Computed values

Compound; Functional; Remark; Result
NiPS3(001) [C2/m] covered by Ba5Nb4O15(0001) [P-3m1]; r2SCAN+rVV10; -; "interfacial work of separation 0.401 J/m^2; shortest interatomic distance across the interface 3.45 angstrom; interface dipole barrier -0.268 eV"
CuAlS2(101) [I-42d] covered by HfZrO4(102) [P2_1] [ferroelectric hafnia (210)]; r2SCAN+rVV10; -; "interfacial work of separation 1.36 J/m^2; shortest interatomic distance across the interface 1.79 angstrom; interface dipole barrier -2.05 eV"
Sc2C(01-11) [P-3m1] covered by Fe2B(101) [I4/mcm]; r2SCAN+rVV10; -; "interfacial work of separation 3.40 J/m^2; shortest interatomic distance across the interface 1.69 angstrom; interfacial contact potential 1.07 eV"
HfIr3(100) [Pm-3m] covered by Na(100) [Im-3m]; r2SCAN+rVV10; -; "interfacial work of separation 1.79 J/m^2; shortest interatomic distance across the interface 2.80 angstrom; interfacial contact potential -2.50 eV"
Pb(111)–TiAl-terminated Ti3AlN(001) interface; r2SCAN+rVV10; -; "interfacial work of separation 1.73 J/m^2; adhesion energy Wad (capped at twice the metal's surface energy) 0.931 J/m^2; contact angle 0 deg; separation between the metal and substrate slabs 2.40 angstrom"
W(110) [Im-3m] covered by La(100) [Fm-3m]; r2SCAN+rVV10; -; "interfacial work of separation 2.82 J/m^2; shortest interatomic distance across the interface 2.75 angstrom; interfacial contact potential -2.21 eV"
ZrO2(11-1) [P2_1/c] covered by SrTe(100) [Fm-3m]; r2SCAN+rVV10; -; "interfacial work of separation 0.611 J/m^2; shortest interatomic distance across the interface 2.44 angstrom; interface dipole barrier -0.273 eV"
SiO2(01-11) [P3_221] covered by CdO(100) [Fm-3m]; r2SCAN+rVV10; -; "interfacial work of separation 1.34 J/m^2; shortest interatomic distance across the interface 1.61 angstrom; interface dipole barrier -1.57 eV"
R-3m PtCoO2(01-12) on I-42d ZnGeAs2(101); r2SCAN+rVV10; this method failed a lab check: work of separation; interfacial work of separation 1.32 J/m^2
AlGaN2(010) [Pmc2_1] [wurtzite (10-10)] covered by ZrSiS(001) [P4/nmm]; r2SCAN+rVV10; this method failed a lab check: work of separation; interfacial work of separation 0.729 J/m^2
GeS(100) [Pnma] covered by Hf3Ge2(100) [P4/mbm], fit 3; r2SCAN+rVV10; this method failed a lab check: work of separation; interfacial work of separation 2.26 J/m^2
FePt(001) [P4/mmm] covered by ScGe2(010) [Cmcm]; r2SCAN+rVV10; -; "interfacial work of separation 4.33 J/m^2; shortest interatomic distance across the interface 2.62 angstrom; interfacial contact potential 0.599 eV"
Ag2BaS2(10-11) [P-3m1] covered by RuSb2(010) [Pnnm]; r2SCAN+rVV10; -; "interfacial work of separation 0.450 J/m^2; shortest interatomic distance across the interface 2.48 angstrom; interface dipole barrier 0.949 eV"
CaNb2O6(010) [Pbcn] covered by Cu(110) [Fm-3m], fit 2; r2SCAN+rVV10; this method failed a lab check: work of separation; interfacial work of separation 1.06 J/m^2
MgS(100) [Fm-3m] covered by ZrO2(110) [Fm-3m], fit 2; r2SCAN+rVV10; -; "interfacial work of separation 0.767 J/m^2; shortest interatomic distance across the interface 2.00 angstrom; interface dipole barrier -0.805 eV"
SrMg2N2(10-11) [P-3m1] covered by NbAu2(10-10) [P6/mmm], fit 3; r2SCAN+rVV10; this method failed a lab check: work of separation; interfacial work of separation 2.28 J/m^2